{"formula": "CuPt-ordered GaAlAs2", "sg": "R3m", "case": "-1.5% biaxial strain in the (0001) plane", "xc": "r²SCAN", "atomic volume [Å^3/atom]": 22}
{"formula": "Au2 Ga1 La1 Ti1", "sg": "I4̄m2", "xc": "PBEsol", "atomic volume [Å^3/atom]": 21}
{"formula": "ordered Al₂Se₁.₅S₁.₅", "sg": "Cm", "case": "+0.5% uniaxial strain along [001]", "xc": "PET-OMAD-S+D3(BJ) (machine-learned potential)", "atomic volume [Å^3/atom]": 20}
{"formula": "Al2 Be1 Se1 Te3", "sg": "P1", "xc": "r²SCAN", "atomic volume [Å^3/atom]": 27}